Simulation summary

According to RPBE//rev-vdW-DF2, the reaction Ru(dmbd)(CO)3(g) + 3 CH3OH(g) → Ru(s) + dmbd(g) + 3/2 CO2(g) + 3 HCHO(g) + 3/2 CH4(g) (dmbd: 2,3-dimethylbutadiene) (remark: this method missed its lab check, putting depositions too far uphill) has an electronic energy of reaction of 0.59 eV, a ΔrG at 200 °C, pi = 1 bar for every gas of -1.59 eV, a ΔrG at 300 °C, pi = 1 bar for every gas of -1.97 eV and a ΔrG at 400 °C, pi = 1 bar for every gas of -2.34 eV.
At the RPBE on r2SCAN geometries level, vacancy-assisted Al migration in ZrB₂ (zirconium boride) (P6/mmm) (on Zr's site, paired with a vacancy of Zr) (remark: not checked against measurements; may not be converged with the cell's size) shows a solute–vacancy binding energy (positive = attractive) of 0.04 eV.
At the r2SCAN+rVV10 level, HBr/a-HfO₂ (coverage 7.5 nm⁻², clean starting surface) (1.20 nm² cell) (remark: a rebuilt layer, which a real surface needn't reach; one patch of a glass that a learned potential made) shows a Q_Bader (mean, before modification) of surface Hf that ends up bonded to 1 added Br of 2.65 e, an average Bader charge on surface Hf atoms with 1 added Br, after surface modification of 2.66 e, a starting mean length of the surviving Hf–O back bonds at surface Hf to which 1 added Br will be bonded of 2.078 Å and a mean interatomic distance along intact Hf–O back bonds in the modified surface, for surface Hf binding 1 added Br of 2.122 Å.
At the PBE0-D3(BJ)/SMD//B3LYP-D4 level, acid hydrolysis of the Si–N bond of Si(OH)₂-NH in the Si(OH)₂NH(SiH₂NH)₃ ring (silicon nitride cluster model) with H₃O⁺ in aqueous solution (3 further explicit waters, etchant at 1 mol/L, associative path) (remark: this method missed its lab check; the change with temperature is unreliable; ωB97M-V's Si-N barriers are far below those from measured etch rates) shows a decadic logarithm of the Eyring–Polanyi rate per bond in s⁻¹ at 80 °C with etchant at 1 mol dm⁻³ of 4.7 and a decadic logarithm of the Eyring–Polanyi rate per bond in s⁻¹ at 160 °C with etchant at 1 mol dm⁻³ of 4.2.
At the r2SCAN+rVV10 level, an R-type H-MoTe₂ homobilayer undergoing interlayer translation from AbA BcB to AbA CaC registry (under a vertical pressure of 4 GPa, sites lettered from the bottom, anions in capitals) (remark: not checked against measurements) shows a cell parameter a (kept at the isolated-layer value) of 3.536 Å, a change in the potential step ΔV = V(vacuum above) − V(vacuum below) of 205.3 mV, a half the magnitude of the change in 2D out-of-plane polarization on switching of 0.909 pC/m, an interlayer sliding barrier of 52.56 meV per unit cell, a lateral sliding barrier divided by the in-plane cell area of 4.853 meV/Å^2 and a critical shear stress for interlayer sliding of 1190 MPa.
According to r2SCAN+rVV10, the etch step (*O)2SiF2 + H2(g) → (*O)SiHF2 + *OH (H2 breaking the Si-O back bond) on α-quartz SiO2(0001) with 9.7 geminal silanols per nm² (1.44 nm² cell) has a ZPE correction to the activation energy from the adsorbed state of 0.05 eV, a ΔZPE (separated reactants → TS) of 0.11 eV, a change in zero-point energy upon adsorption, before reaction of 0.06 eV and a zero-point vibrational energy (ZPVE) contribution to the reaction energy from isolated reactants to product of 0.24 eV.
According to PBEsol, a substitutional Cu impurity at the Mo site (Cu_Mo) in α-MoSi₂ (I4/mmm) (remark: not checked against measurements) has an algebraically smallest eigenvalue of Pij, the elastic dipole tensor (positive if the crystal expands) of -2.7 eV, a median of the three elastic dipole tensor eigenvalues (positive when the crystal tends to expand) of 1.9 eV and a largest principal value of the elastic dipole tensor (positive for lattice expansion) of 1.9 eV.
At the LAK on r2SCAN geometries level, a Ga atom (neighbours O at 1.83, 1.83, 1.84 and 1.87 Å; nearest metal Ga at 3.00 Å; 4.42 Å from the defect) at an O vacancy (charge +1; the missing O was bonded to 1 In and 2 Ga; nearest metals In at 1.2 Å, Ga at 2.6 Å, Ga at 3.1 Å, Ga at 3.3 Å and Zn at 3.4 Å) in amorphous mixed oxide of indium, gallium and zinc in the atomic proportions 1:4:1 (remark: not checked against measurements; a learned potential made the glass; the isotropic part lacks core polarization; this form is never the stable one in HSE06) shows a ⁶⁹Ga isotropic hyperfine coupling constant of 26.7 MHz, a smallest-magnitude ⁶⁹Ga A-tensor principal value of 25.3 MHz, a principal ⁶⁹Ga HFCC (middle in magnitude) of 25.6 MHz and a ⁶⁹Ga hyperfine principal value (largest in magnitude) of 29.0 MHz.
At the r2SCAN level, La,F-codoped polar orthorhombic HfO₂ (Pca2₁) with La on 3.12% of cation sites and F on 1.56% of anion sites (stress-free, one quasi-random Hf31LaO63F cell, single domain, axis 1 the long one and 3 along the polarization as counted from fluorite) (remark: not checked against measurements) shows a stiffness tensor element c11 of 372 GPa, a stiffness tensor element c22 of 404 GPa, a stiffness tensor element c33 of 393 GPa, a stiffness tensor element c23 of 133 GPa, a stiffness tensor element c13 of 109 GPa and a stiffness tensor element c12 of 145 GPa.
At the r2SCAN level, a Si dangling bond with three Si back-bonds in the near-interface region of Si(001) covered by Al₂O₃ (0.9 Å into the Si from interface 1, the upper (001) face of Si against Al2O3, total charge +1, reaction: Si-H + H on an anion → bare Si + H2) (remark: one path at one site in one model; the end is hardly a minimum; the same calculation in HSE06 missed its lab check) shows an energy of the final configuration relative to an isolated uncharged dangling bond, H₂ in vacuum and a hole at the valence-band maximum of silicon of 0.48 eV.
At the ωB97M-V without VV10//ωB97X-D3(BJ) level, gaseous Si(OMe)3(OiPr) (name: isopropoxytrimethoxysilane) (remark: not checked against measurements) shows a static isotropic electronic polarizability α_iso of 16.8 Å³.
At the rev-vdW-DF2//r2SCAN+rVV10 level, (1,5-cyclooctadiene)dimethylplatinum adsorbed on hydroxylated α-Al2O3(0001), with 15.3 bridging OH per nm² (coverage 0.73 per nm², intact) (remark: not checked against measurements) shows an adsorption energy, negative when adsorption is favourable of -0.77 eV.